Computed values

HSE06-D3(BJ)//r2SCAN+rVV10 predicts that a neutral In atom on Si's site in clean Si(001)-(2×1) surface with Sb as the topmost atomic layer (2.36 nm² cell) (remark: r2SCAN+rVV10 missed its lab check) has a segregation energy from the ninth to the fourth atomic layer (under a dimer row), negative if favourable of 0.12 eV and a ΔE(9→6), negative when favorable of -0.05 eV.